First-principles data

DFT (r2SCAN) gives zinc- and hafnium-codoped wurtzite AlN, with 12.5% and 12.5% of cation sites occupied, respectively (zero pressure, one Al$_{36}$Zn$_{6}$Hf$_{6}$N$_{48}$ SQS, single-domain state) (remark: the same calculation in r2SCAN+rVV10 missed its lab check) a d33 piezoelectric coefficient of 11.4 pm/V, a d31 piezoelectric coefficient of -4.3 pm/V, a d15 piezoelectric coefficient of -2.6 pm/V and a d$_{33}$,f of a substrate-clamped film along the c axis of 7.66 pm/V.
r2SCAN+rVV10 predicts that Hf$_{0.5}$Zr$_{0.5}$O$_{2}$ (polar orthorhombic, No. 29) doped with Gd and Nb on 12.5% and 12.5% of the cation sites respectively (zero external stress, one Hf$_{12}$Zr$_{12}$Gd$_{4}$Nb$_{4}$O$_{64}$ SQS supercell, one domain, index 1 for the long axis and 3 for the polar axis, pointing along P relative to fluorite) (remark: not checked against measurements; uncertain, as one strain is very soft) has a d33 piezoelectric coefficient of -3.6 pm/V, a d31 piezoelectric coefficient of -5.2 pm/V, a d32 piezoelectric coefficient of -2.7 pm/V, a d15 piezoelectric coefficient of -4.0 pm/V and a d24 piezoelectric coefficient of 9.8 pm/V.
DFT (r2SCAN) predicts that ZrO$_{2}$ (polar orthorhombic, No. 29) doped with Gd and Ta on 6.25% and 6.25% of the cation sites respectively (zero external stress, one Zr$_{28}$Gd$_{2}$Ta$_{2}$O$_{64}$ SQS supercell, one domain, index 1 for the long axis and 3 for the polar axis, pointing along P relative to fluorite) (remark: not checked against measurements) has a d33 piezoelectric coefficient of -2.2 pm/V, a d31 piezoelectric coefficient of -4.5 pm/V, a d32 piezoelectric coefficient of -2.8 pm/V, a d15 piezoelectric coefficient of -3.9 pm/V, a d24 piezoelectric coefficient of 9.4 pm/V and a d$_{33}$,f of a substrate-clamped film along the c axis of -4.35 pm/V.
hybrid DFT (HSE06) predicts that wurtzite GaN with hafnium substituted on 6.25% of cation sites and a compensating cation-vacancy concentration of 2.08% of cation sites (zero pressure, one Ga$_{44}$Hf$_{3}$N$_{48}$ SQS, single-domain state) (remark: the same calculation in r2SCAN+rVV10 missed its lab check) has a d33 piezoelectric coefficient of 3.4 pm/V, a d31 piezoelectric coefficient of -1.5 pm/V, a d15 piezoelectric coefficient of -3.1 pm/V and a d$_{33}$,f of a substrate-clamped film along the c axis of 2.56 pm/V.
DFT (PBEsol) predicts that the polar Pca2₁ phase of HfO$_{2}$ with 6.25 cat.% Ba and compensating vacancies on 3.12% of O sites (zero external stress, one Hf$_{30}$Ba$_{2}$O$_{62}$ SQS supercell, one domain, index 1 for the long axis and 3 for the polar axis, pointing along P relative to fluorite) (remark: not checked against measurements) has a d33 piezoelectric coefficient of -2.4 pm/V, a d31 piezoelectric coefficient of -2.5 pm/V, a d32 piezoelectric coefficient of -3.8 pm/V, a d15 piezoelectric coefficient of -4.4 pm/V, a d24 piezoelectric coefficient of 5.3 pm/V and a d$_{33}$,f of a substrate-clamped film along the c axis of -4.35 pm/V.
DFT-LDA gives wz-Ga$_{0.75}$Sc$_{0.25}$N with a cation-site Y concentration of 4.17% (zero pressure, one Ga$_{34}$Sc$_{12}$Y$_{2}$N$_{48}$ SQS, single-domain state) (remark: the same calculation in r2SCAN+rVV10 missed its lab check) a d33 piezoelectric coefficient of 12.5 pm/V, a d31 piezoelectric coefficient of -4.9 pm/V, a d15 piezoelectric coefficient of -4.1 pm/V and a d$_{33}$,f of a substrate-clamped film along the c axis of 7.42 pm/V.
DFT (r2SCAN) gives w-GaN with Mg at 12.5% of the metal sites and charge-balancing vacancies at 4.17% of the N sites (zero pressure, one Ga$_{42}$Mg$_{6}$N$_{46}$ SQS, single-domain state) (remark: the same calculation in r2SCAN+rVV10 missed its lab check) a d33 piezoelectric coefficient of 4.2 pm/V, a d31 piezoelectric coefficient of -2.0 pm/V, a d15 piezoelectric coefficient of -4.0 pm/V and a d$_{33}$,f of a substrate-clamped film along the c axis of 3.07 pm/V.
DFT (PBEsol) gives wurtzite Al0.67Sc0.33N with P on 4.17% of the anion sites (stress-free, one quasi-random Al32Sc16P2N46 cell, single domain) (remark: the same calculation in r2SCAN+rVV10 missed its lab check) a d33 piezoelectric coefficient of 17.8 pm/V, a d31 piezoelectric coefficient of -6.5 pm/V, a d15 piezoelectric coefficient of -2.9 pm/V and a d$_{33}$,f of a substrate-clamped film along the c axis of 10.56 pm/V.
r2SCAN+rVV10 predicts that wz-Al$_{0.75}$Sc$_{0.25}$N with a cation-site Y concentration of 4.17% (zero pressure, one Al$_{34}$Sc$_{12}$Y$_{2}$N$_{48}$ SQS, single-domain state) (remark: this method missed its lab check) has a d33 piezoelectric coefficient of 15.7 pm/V, a d31 piezoelectric coefficient of -6.0 pm/V, a d15 piezoelectric coefficient of -3.0 pm/V and a d$_{33}$,f of a substrate-clamped film along the c axis of 9.32 pm/V.
DFT (r2SCAN) predicts that wurtzite Al$_{0.67}$Sc$_{0.33}$N with Si on 8.33% of the cation sites and C on 8.33% of the anion sites (zero pressure, one Al$_{28}$Sc$_{16}$Si$_{4}$C$_{4}$N$_{44}$ SQS, single-domain state) (remark: the same calculation in r2SCAN+rVV10 missed its lab check) has a d33 piezoelectric coefficient of 21.8 pm/V, a d31 piezoelectric coefficient of -7.7 pm/V, a d15 piezoelectric coefficient of -1.9 pm/V and a d$_{33}$,f of a substrate-clamped film along the c axis of 12.59 pm/V.
hybrid DFT (HSE06) predicts that polar orthorhombic (Pca21) Hf0.5Zr0.5O2 with Co on 3.12% of the cation sites and compensating vacancies on 1.56% of the O sites (stress-free, one quasi-random Zr16Hf15CoO63 cell, single domain, axis 1 the long one and 3 along the polarization as counted from fluorite) (remark: not checked against measurements) has a d33 piezoelectric coefficient of -1.3 pm/V, a d31 piezoelectric coefficient of -4.0 pm/V, a d32 piezoelectric coefficient of -2.2 pm/V, a d15 piezoelectric coefficient of -3.9 pm/V, a d24 piezoelectric coefficient of 6.5 pm/V and a d$_{33}$,f of a substrate-clamped film along the c axis of -3.05 pm/V.
DFT-LDA gives wurtzite AlN with In on 12.5% of the cation sites and Y on 12.5% of the cation sites (stress-free, one quasi-random Al36In6Y6N48 cell, single domain) (remark: the same calculation in r2SCAN+rVV10 missed its lab check) a d33 piezoelectric coefficient of 10.1 pm/V, a d31 piezoelectric coefficient of -4.4 pm/V, a d15 piezoelectric coefficient of -5.1 pm/V and a d$_{33}$,f of a substrate-clamped film along the c axis of 6.36 pm/V.